Calculated properties

cubic perovskite ZrSrO3 by r2SCAN meta-GGA (remark: doubtful) → hole effective mass m_h* harmonically averaged over directions 1.270 m₀
AlB3N4 (space group C2/m), +1% biaxial strain in the (001) plane by AM05 → hole effective mass m_h* harmonically averaged over directions 2.048 m₀
SnTiSr2O6 (space group I4/m, No. 87), at p = 6 GPa by mBJ (remark: doubtful) → hole effective mass m_h* harmonically averaged over directions 1.862 m₀
MoWSeSTe2 (space group P3m1, No. 156), uniaxial strain ∥ [11-20]: +1.6% by GLLB-SC → hole effective mass m_h* harmonically averaged over directions 1.041 m₀
TaNb2AsO10 (space group Pm), -1% uniaxial strain along [010] by r2SCAN meta-GGA → hole effective mass m_h* harmonically averaged over directions 1.739 m₀, strain energy 0.987 meV per atom, applied uniaxial stress (σ > 0 for tension) -2.209 GPa
diopside (CaMgSi2O6) (space group C2/c), +2% biaxial strain in the (001) plane by r2SCAN meta-GGA → hole effective mass m_h* harmonically averaged over directions 1.980 m₀, strain energy 5.696 meV per atom, mean in-plane stress (negative in compression) 4.354 GPa
Ga2InBN4 (space group Cm, No. 8), at p = 20 GPa by DFT (PBEsol) → hole effective mass m_h* harmonically averaged over directions 0.540 m₀
PbGe3Se4 (space group Pm), -1.5% biaxial strain in the (001) plane by DFT-LDA (remark: doubtful: the gap is so narrow that the bands may be inverted) → hole effective mass m_h* harmonically averaged over directions 0.272 m₀
Tl2ClBr (space group P4/mmm) by DFT (PBEsol) → hole effective mass m_h* harmonically averaged over directions 0.339 m₀, modulus of rigidity (Hill average) 7.47 GPa, Young's modulus E in the Hill approximation 20.15 GPa, C11 32.38 GPa, C12 25.97 GPa
Al2In3As4Sb (space group Cm, No. 8) by DFT (PBE) → hole effective mass m_h* harmonically averaged over directions 0.077 m₀
AlInSc2O6 (space group R3, No. 146), -2% (0001) biaxial strain by mBJ (remark: doubtful) → hole effective mass m_h* harmonically averaged over directions 3.687 m₀
Al4In2PAs5 (space group Cm, No. 8) by PW91 → hole effective mass m_h* harmonically averaged over directions 0.213 m₀
gamma-TaNO, uniaxial strain ∥ [100]: -1.6% by RPBE (remark: doubtful) → hole effective mass m_h* harmonically averaged over directions 1.113 m₀
ZrHfCa2O6 (space group P4/mmm, No. 123), at the lattice parameters of Sr2HfZrO6 by DFT-LDA (remark: doubtful) → hole effective mass m_h* harmonically averaged over directions 1.263 m₀
GeSi2N4 (space group Cc, No. 9), uniaxial strain ∥ [001]: -2% by PBE+D3(BJ) (remark: doubtful) → hole effective mass m_h* harmonically averaged over directions 1.250 m₀
Zn2CdMgS4 (space group Pm, No. 6) by DFT (PBEsol) → hole effective mass m_h* harmonically averaged over directions 0.505 m₀